Computed values

Compound; Space group; Theory; Remark; Mean atomic volume [Å³ per atom]
Fe7Ir3PdNi3; P4mm; DFT-r2SCAN; doubtful; 12.6
CuAgSb2N4; I-4; DFT-PBEsol; -; 14.1